Formula & Symmetry & Theory & max. local √⟨m_z²⟩ (DMFT) [μ_B] & Maximum persistent local magnetic moment along one axis in the paramagnetic state (DMFT) [μ_B] & Theoretical energy gap of the paramagnetic state from dynamical mean-field theory [eV] \\
\hline
FeI$_{4}$Rb$_{2}$ & P2$_{1}$, no. 4 & PBEsol+DMFT at 600 K, paramagnetic & 3.88 & 3.9 & 2.5 \\